DFT results

- the gas-phase dissociative electron attachment e⁻ + GeClBr → GeCl⁻ + Br: CCSD(T)//ωB97X-D3(BJ) (remark: not checked against measurements) thermochemical threshold Eth(0 K) 2.11 eV
- HCl adsorbate on the Si termination of hexagonal MoSi2(10-11): RPBE//rev-vdW-DF2 (remark: the same calculation in rev-vdW-DF2 missed its lab check; some starts fell apart, so it may be short-lived) adsorption energy ΔE_ads (exothermic negative) 0.02 eV
- arsenic-doped Si3Ge (P-4m2) containing 7.5×10²⁰ cm⁻³ of substitutional As_Si (2.08% of that sublattice), ordered alloy, periodic array of neutral dopants, site beside 2 Si and 2 Ge, at the undoped r2SCAN lattice, site symmetry mm2, no spin-orbit coupling: TASK on r²SCAN geometries (remark: the same calculation in HSE06 missed its lab check; another form is close in energy, and other methods may prefer it) calculated Eg(doped) − Eg(undoped), taken between host-like band edges -0.002 eV
- gaseous Co(chd), name: (1,3-cyclohexadiene)cobalt: ωB97M-V//ωB97X-D3(BJ) (remark: not checked against measurements; a ground state's spin is unsure) adiabatic ionisation potential (AIP) 5.52 eV
- first intermediate in the aqueous cleavage of the Si-N bond of Si(OH)2-NH in the ring Si(OH)2NH(SiH2NH)3 (a cluster model of silicon nitride) by F⁻, 3 further explicit waters, etchant at 1 mol/L, associative path; at this point: adduct: B3LYP-D4/C-PCM Si–N_LG distance (LG: leaving group) 1.740 Å, Si–F bond distance (new bond) 1.834 Å, bond angle between the newly attached and departing groups 86 deg
- the gas-phase oxidative addition IrCl3 + NH3 → IrH(NH2)Cl3: PW6B95-D3(BJ)//ωB97X-D3(BJ) (remark: the same calculation in ωB97M-V missed its lab check on activation energies; spin-contaminated; strong spin-orbit coupling is left out) enthalpy barrier at 298 K with respect to the free reactants on the singlet potential energy surface 6.6 kJ mol⁻¹
- SiOCH, modeled as methylated amorphous SiO2 with 2.8 Si-CH3 and 1.4 OH per nm², reaction O-H* + SiH3Cl → O-SiH2Cl* + H2, 1.45 nm² supercell, gas pressure 10 Pa: transition-state theory on ωB97M-V//r²SCAN+rVV10 (remark: r2SCAN+rVV10 missed its lab check on sticking probabilities; one patch of a glass that a learned potential made; the slab may have a lower form; with estimated vibrations) log10[k(250 °C)/s⁻¹] for the adsorbed precursor state reacting -3.3
- first transition state in the aqueous cleavage of the In-Sb bond of InCl2(H2O)-SbH2 (a cluster model of InSb) by acid hydrolysis with H3O⁺, 3 further explicit waters, etchant at 1 mol/L, hydrolysis; at this point: 2 H transfers: ωB97M-V/SMD//B3LYP-D4 WBI(In–Sb_leaving) 0.83, net atomic charge of the indium centre from intrinsic atomic orbitals 1.09 e, IAO charge q(Sb) of the leaving atom 0.48 e
- the gas-phase dissociative ionization e⁻ + BH(AsH3) → B(AsH3)⁺ + H + 2 e⁻: CCSD(T)//ωB97X-D3(BJ) (remark: not checked against measurements; a ground state's spin is unsure; a species has a lower, rearranged form; the neutral has a lower form) thermochemical threshold Eth(0 K) 10.15 eV
- dissociation of adsorbed BBB into adsorbed B2 and B on the Al/Ni-terminated NiAl(110) surface: harmonic transition-state theory on RPBE//rev-vdW-DF2 (remark: the surface itself rearranges; the saddle has no imaginary mode on a rigid slab) base-10 logarithm of the per-site reverse rate constant in s⁻¹ at 300 °C and unit coverages 4.2
- gas-phase dissociative electron attachment e⁻ + Mo(NtBu) → Mo + NtBu⁻: PBE0-D3(BJ)//ωB97X-D3(BJ) (remark: not checked against measurements; a ground state's spin is unsure) thermochemical threshold Eth(0 K) 2.77 eV
- hydroxylated (-111) surface of monoclinic HfO2 with 2.3 terminal and 2.3 bridging OH groups per nm², O atom (bonded to C and Si, and to Hf of the surface; one of 2 alike) of intact adsorbed SiPh(OMe)3, at a coverage of 0.76/nm²: r²SCAN on r²SCAN+rVV10 geometries net Bader charge of the oxygen atom in the ground state -1.37 e, final-state Bader charge of O, including the core-hole charge -0.80 e, Bader electron gain ΔN of the adsorbate in response to core ionization (overestimates the transferred charge) 0.16, range of initial-state O 1s core-level shifts among like atoms (max − min) 0.15 eV